Pd$_{2}$GeSb (space group Pmc2$_{1}$); PBEsol (remark: without LO-TO splitting); highest zone-center phonon frequency 207 cm-1
RbCs$_{3}$As$_{4}$H$_{4}$ (space group P1), at 3 GPa; PBEsol (remark: without LO-TO splitting); highest zone-center phonon frequency 1943 cm-1
MgCa$_{2}$PAs (space group Cmc2$_{1}$); PBEsol; static dielectric constant 16.0
Ag$_{3}$LiKNBr$_{2}$ (space group R3m); PET-OMat-S (machine-learned potential) (remark: doubtful: the cell and its end members may not have kept one structure); energy of mixing from KLi4NBr2 and KAg4NBr2 in the R-3m structure 3.570 meV/atom
BiInO$_{4}$ (space group P2/c); HSE06; volume 12.9 Å³/atom
Sc4Se3S (space group Pm-3m); revTPSS; formation energy -1.75 eV/atom
CoRhTa (space group P6$_{3}$/mmc), +3% biaxial strain in the (0001) plane, other dimensions held; r2SCAN; lowest optical phonon at the zone centre (negative if imaginary) 68.09 cm⁻¹
ScZrBi (space group P4/nmm); PBEsol; volume 23.6 Å³/atom
Cs2CdSnBr6 (space group Fm-3m); BEEF-vdW; computed band gap 1.36 eV
Ga$_{2}$InAlS$_{4}$Se$_{2}$ (space group P1); r2SCAN (remark: without LO-TO splitting); highest zone-center phonon frequency 430 cm-1
K$_{4}$Se$_{3}$S (space group P3m1); PET-OMAD-S (machine-learned potential); transverse speed of sound in a polycrystal 1.815 km/s; elastic Debye temperature 189.6 K
AuSr$_{2}$ (space group Pnnm), -1.2% biaxial strain in the (010) plane; r2SCAN; longest distance from Sr to its first shell of neighbours 3.139 Å; strain normal to the (010) plane 1.115 %
SnThRb$_{2}$S$_{4}$ (space group P2/m); PBEsol (remark: without LO-TO splitting); highest zone-center phonon frequency 285 cm-1
BiAuCsRb (space group Ama2); HSE06; elastic Debye temperature 84.02 K
TiZn$_{6}$O$_{8}$ (space group Fm$\bar{3}$m); MS0; hole mass (harmonic mean over directions) 0.868 m_e
AgAcOS (space group P4/nmm); vdW-DF-cx; computed smallest direct gap 1.193 eV